First-principles data

NiAu5Zn4 in P4/mmm, No. 123 was studied in DFT-r2SCAN, where its avg. Bader vol. (Ni) equals 10.9 Å3, its avg. Bader vol. (Au) equals 19.4 Å3 and its avg. Bader vol. (Zn) equals 11.2 Å3.
Sr2RhAuC in P4/mmm was studied in DFT-r2SCAN, where its E_form equals -0.39 eV/atom.
Within DFT-r2SCAN, CeU3Pu2N6 in C2/m, No. 12 is found to have an E_form of -1.58 eV/atom.
Within DFT-r2SCAN, La2SeSF2 in P4mm, No. 99 is found to have a calculated band gap of 1.78 eV.
cubic diamond (carbon) was studied in DFT-r2SCAN, where its Bader partial charge averaged over C sites equals 0.00 e.
Within DFT-r2SCAN, MnIr4CuGa2 in P4/mmm, No. 123 is found to have a Fermi-level DOS projected onto Mn 3d orbitals (per eV per Mn atom) of 0.44, a Fermi-level DOS projected onto Ir 5d orbitals (per eV per Ir atom) of 0.56, a Fermi-level DOS projected onto Cu 3d orbitals (per eV per Cu atom) of 0.31, a Fermi-level DOS projected onto Ga 4s orbitals (per eV per Ga atom) of 0.018 and a Fermi-level DOS projected onto Ga 4p orbitals (per eV per Ga atom) of 0.11.
YFe6Zn6 in Immm was studied in DFT-r2SCAN, where its principal EFG component Vzz at the Y site equals 2.73 ×10²¹ V/m² and its Y-site field-gradient asymmetry parameter equals 0.30.
Within r2SCAN shifted to the HSE06 gap+SOC, Ag2TeCl6 in R-3, No. 148 is found to have a n(E ⊥ c) at 589 nm of 2.39 and a refractive index along the c axis at 589 nm of 2.27.
MnAuZn3 in Cmcm was studied in DFT-r2SCAN, where its calculated fundamental gap including spin–orbit effects equals 0.00 eV.
RaAcAgS3 in C2/m, No. 12 was studied in r2SCAN+rVV10, where its effective electron mass in the b direction equals 0.27 mₑ, its me* at 5° from the ab-plane normal equals 0.28 mₑ and its me* at 5° from a equals 0.31 mₑ.
YbZr2Ru3 in P4/mmm was studied in DFT-r2SCAN, where its Fermi-level DOS projected onto Yb 5d orbitals (per eV per Yb atom) equals 0.36, its Fermi-level DOS projected onto Yb 4f orbitals (per eV per Yb atom) equals 2.64, its Fermi-level DOS projected onto Zr 4d orbitals (per eV per Zr atom) equals 0.23 and its Fermi-level DOS projected onto Ru 4d orbitals (per eV per Ru atom) equals 0.32.
Within r2SCAN+rVV10, PbSeCl in C2/m, No. 12 is found to have a calculated minimum direct band gap with spin-orbit coupling of 1.08 eV.
Ti3IrGa2 in P4/mmm, No. 123 was studied in DFT-r2SCAN, where its per-atom electron population of the occupied Ti(3d) states equals 2.9, its occupied Ti 3d band centre relative to EF equals -2.11 eV, its per-atom electron population of the occupied Ir(5d) states equals 8.0, its occupied Ir 5d band centre relative to EF equals -3.64 eV, its per-atom electron population of the occupied Ga(4s) states equals 1.2 and its occupied Ga 4s band centre relative to EF equals -7.29 eV.
Within DFT-r2SCAN, CaCeH5 in I41md, No. 109 is found to have an avg. Bader vol. (Ca) of 13.1 Å3, an avg. Bader vol. (Ce) of 19.5 Å3 and an avg. Bader vol. (H) of 9.5 Å3.
Within DFT-r2SCAN, TaCu2Au3 in P4/mmm, No. 123 is found to have a σ_abs/V for a small spherical nanoparticle in water at λ = 400–700 nm of 21 μm²/μm³ and a σ_abs/V for a small spherical nanoparticle in water at λ = 700–1350 nm of 3.1 μm²/μm³.
VPd5Au4 in P4/mmm, No. 123 was studied in DFT-r2SCAN, where its E_form equals -0.15 eV/atom.
Within DFT-r2SCAN, BaFeN3 in Pmc21 is found to have a relative change in magnetic moment per unit volumetric strain, (dM/M)/(dV/V) of 0.96 and a K of 42.3 GPa.
Within DFT-r2SCAN, SrPt6B2 in P6/mmm is found to have an E_form of -0.61 eV/atom.
TaMoIr2 in I4/mmm, No. 139 was studied in DFT-r2SCAN, where its ωp equals 7.14 eV, its vF,rms equals 6.56 ×10⁵ m/s, its ρ0λ product equals 6.87 ×10⁻¹⁶ Ω m², its smallest intraband plasma frequency equals 6.26 eV, its maximum Drude plasma frequency equals 7.54 eV and its resistivity scaling figure of merit ρλ for the best axis equals 6.00 ×10⁻¹⁶ Ω m².
Within DFT-r2SCAN, ZnSnAsP in I212121 is found to have a principal EFG component Vzz at the As site of -16.8 ×10²¹ V/m², an As-site field-gradient asymmetry parameter of 0.59, an abs(CQ) for As of 126 MHz, a highest-frequency As NQR line of 66.6 MHz, a principal EFG component Vzz at the P site of -6.50 ×10²¹ V/m² and a P-site field-gradient asymmetry parameter of 0.65.
ThPaV2O8 in I-4, No. 82 was studied in r2SCAN+U shifted to the HSE06 gap, where its static refractive index n(0) equals 2.28, its high-frequency dielectric constant equals 5.18, its refractive index n (λ = 589 nm) equals 2.47, its long-wavelength birefringence equals 0.038, its birefringence (λ = 589 nm) equals 0.036 and its direct absorption edge (α = 1 μm⁻¹) equals 2.31 eV.
AcPaS4 in P4/mmm, No. 123 was studied in r2SCAN+rVV10, where its energy separation between the two highest valence bands equals 0.43 eV.
Within DFT-r2SCAN, Zn(NO3)2 (zinc nitrate) in Pa-3, No. 205 is found to have a nearest-neighbour N–O distance of 1.25 Å and a nearest-neighbour Zn–O distance of 2.11 Å.
SiTeSe in C2/m, No. 12 was studied in r2SCAN+rVV10 (remark: elastically unstable), where its 44 component of the elastic stiffness tensor in Voigt notation equals 12.5 GPa, its 55 component of the elastic stiffness tensor in Voigt notation equals 11.4 GPa, its 66 component of the elastic stiffness tensor in Voigt notation equals -1.5 GPa, its 15 component of the elastic stiffness tensor in Voigt notation equals -3.1 GPa, its 25 component of the elastic stiffness tensor in Voigt notation equals 4.9 GPa and its 35 component of the elastic stiffness tensor in Voigt notation equals -2.7 GPa.